{"formula": "ordered Rb₀.₅Li₀.₅AlCl₄", "sg": "R3̄", "xc": "r2SCAN+rVV10", "E(VB) − E(VB−1) [eV]": 0.00}
{"formula": "As₂AuNa₅", "sg": "R3̄m", "xc": "r2SCAN meta-GGA", "E(VB) − E(VB−1) [eV]": 0.00}
{"formula": "BaC₂O₆Zn", "sg": "R3̄", "xc": "r2SCAN meta-GGA", "E(VB) − E(VB−1) [eV]": 0.01}
{"formula": "TbAgCr2O8", "sg": "I-4m2", "xc": "r2SCAN meta-GGA", "E(VB) − E(VB−1) [eV]": 0.34}
{"formula": "N₂STe₂Y₄", "sg": "C2/m", "xc": "r2SCAN meta-GGA", "E(VB) − E(VB−1) [eV]": 0.38}
{"formula": "ordered Cs₀.₅Rb₀.₅Br", "sg": "P4/mmm", "xc": "r2SCAN+rVV10", "E(VB) − E(VB−1) [eV]": 0.00}
{"formula": "Ba3CeAl2O8", "sg": "P-3m1", "xc": "r2SCAN meta-GGA", "E(VB) − E(VB−1) [eV]": 0.00}
{"formula": "Ag₂Se₃Sn", "sg": "Cmc2₁", "xc": "r2SCAN+rVV10", "E(VB) − E(VB−1) [eV]": 0.01}
{"formula": "BeGeAs2", "sg": "I-42d", "xc": "r2SCAN meta-GGA", "E(VB) − E(VB−1) [eV]": 0.00}
{"formula": "Ba2YAuO6", "sg": "Fm-3m", "xc": "r2SCAN meta-GGA", "E(VB) − E(VB−1) [eV]": 0.00}
{"formula": "NH4(HCl)4Cl", "sg": "I41/a", "xc": "r2SCAN+rVV10", "E(VB) − E(VB−1) [eV]": 0.00}
{"formula": "Ag₃S₄Ta", "sg": "Pmn2₁", "xc": "r2SCAN meta-GGA", "E(VB) − E(VB−1) [eV]": 0.38}
{"formula": "AcLiO₆Pu", "sg": "P312", "xc": "r2SCAN meta-GGA", "E(VB) − E(VB−1) [eV]": 0.39}
{"formula": "BiCl₆CsPb", "sg": "P312", "xc": "r2SCAN+rVV10", "E(VB) − E(VB−1) [eV]": 0.14}
{"formula": "C₇H₁₅NO₄", "sg": "P2₁", "xc": "r2SCAN+rVV10", "E(VB) − E(VB−1) [eV]": 0.00}
{"formula": "CaLaCuSe2S", "sg": "Cmcm", "xc": "r2SCAN meta-GGA", "E(VB) − E(VB−1) [eV]": 0.00}
{"formula": "AuCeRbTe₃", "sg": "Cmcm", "xc": "r2SCAN+rVV10", "E(VB) − E(VB−1) [eV]": 0.12}
{"formula": "Na₃PaPb₂Te₆", "sg": "C2/m", "xc": "r2SCAN+rVV10", "E(VB) − E(VB−1) [eV]": 0.22}
{"formula": "BaBe₂O₇Si₂", "sg": "Pnma", "xc": "r2SCAN meta-GGA", "E(VB) − E(VB−1) [eV]": 0.00}
{"formula": "C4H5N5O2", "sg": "P21/c", "xc": "r2SCAN+rVV10", "E(VB) − E(VB−1) [eV]": 0.00}
{"formula": "Ce₂K₃Se₆Tl", "sg": "C2/m", "xc": "r2SCAN+rVV10", "E(VB) − E(VB−1) [eV]": 0.67}
{"formula": "Cs₃NdSm₂Te₆", "sg": "C2/m", "xc": "r2SCAN+rVV10", "E(VB) − E(VB−1) [eV]": 0.00}
{"formula": "Br₃CdClTl₂", "sg": "Immm", "xc": "r2SCAN+rVV10", "E(VB) − E(VB−1) [eV]": 0.30}
{"formula": "AsGaO₃", "sg": "Pcca", "xc": "r2SCAN meta-GGA", "E(VB) − E(VB−1) [eV]": 0.15}